crystal  space group  case  theory  remark  result
YAuZnAl2  I4mm  on the lattice of YCuZnAl2  GGA-PBEsol  -  ab-plane electron-phonon resistivity at 300 K 12.47 μΩ-cm; c-axis ρe-ph at 300 K 15.79 μΩ-cm; electron-phonon mass enhancement parameter λ 0.325; electron mean free path (EMFP) at 300 K 10.02 nm
WAlO4  C2/m, monoclinic  +2% (001) biaxial strain, out-of-plane dimension fixed  r²SCAN  doubtful: two programs disagree under PBEsol  energy difference ΔE with respect to the unstrained lattice 14.72 meV per atom
Sr3CuAg2As3  R32, rhombohedral  under biaxial strain of -3% in the (10-10) plane  r²SCAN  -  electronic DOS in a window of about ±0.2 eV centered on the Fermi energy 0.121 states/eV per atom; energy difference ΔE with respect to the unstrained lattice 17.04 meV per atom; half-trace of the in-plane stress tensor (compression negative) -3.952 GPa
CuIn3N2S2  P-4m2, tetragonal  -  r2SCAN+SOC  -  formation energy from the elements -0.34 eV atom⁻¹